DFT results

crystal  space group  case  theory  remark  result
monoclinic ordered W0.5Mo0.5S2  Pm  ε_biax = +2.4% in the (001) plane  PBE+D3(BJ)  -  maximum distance from W to its first-shell neighbors 2.814 angstrom; ε⊥ (normal to the (001) plane) -2.522 %
trigonal selenium  P3_221  -  r²SCAN+D3(BJ)  -  relative energy vs. the P21/c polymorph -18.34 meV/atom
trigonal ordered Sn0.375Ge0.625  P3m1  ε_biax = +1% in the (0001) plane  GGA-PBEsol  -  mean atomic volume 27.5 Å3/atom
trigonal In2B4N3Sb3  P3m1  -  r²SCAN+SOC  -  electronic DOS in a window of about ±0.4 eV centered on the Fermi energy 0.169 states/eV per atom
NiRhCo2  P3m1  -  vdW-DF-cx  doubtful: it includes the strain energy of another functional's geometry  formation energy 0.06 eV atom⁻¹
cubic Ga4N (gallium nitride)  Pm-3m  -  GGA-PBE  -  lowest zone-center optical phonon frequency (negative if imaginary) -130.1 cm^-1
GaScB2N4  P3m1  -  GGA-PBE  -  electronic DOS in a window of about ±0.2 eV centered on the Fermi energy 0.597 states/eV per atom
tetragonal ordered PbHf0.5Ti0.5O3  I4/m  -  GGA-PBE  doubtful  hole conductivity effective mass (directional harmonic mean) 0.663 m_e
trigonal TaWMo3P5 (tantalum tungsten molybdenum phosphide)  P3m1  ε_biax = -2.4% in the (10-10) plane  GGA-PBEsol  -  c-axis lattice parameter 15.67 angstrom; density 9.546 g/cm3; nearest-neighbor distance averaged over all atoms 2.419 angstrom; shortest bond length from W to its first coordination sphere 2.417 angstrom; maximum distance from W to its first-shell neighbors 2.439 angstrom; ε⊥ (normal to the (10-10) plane) 2.228 %
orthorhombic ordered Sn0.5Ge0.5Te  Pmn2_1  -  rVV10  -  theoretical band gap Eg 0.20 eV
AgCuNi2O4  P63/mmc  -  PBE+U  -  largest single-site spin moment (m_max) 1.550 μ_B
cubic Lu2TiCoO6 (lutetium titanium cobalt oxide)  Fm-3m  -  GGA-PBEsol  -  electronic DOS in a window of about ±0.2 eV centered on the Fermi energy 0.240 states/eV per atom; spin polarization P close to the Fermi level 81.58 %; largest single-site spin moment (m_max) 0.769 μ_B